First-principles data

Ga$_2$NSb (P3m1), pressurized to 5 GPa by LAK => electronic density of states near the Fermi level (within about 0.2 eV) 0.225 states/eV per atom, ⟨v$_F$⟩ 9.894 10⁵ m/s
ZrNbGe$_2$Si$_2$ (C2) by PBE => electronic density of states near the Fermi level (within about 0.2 eV) 0.273 states/eV per atom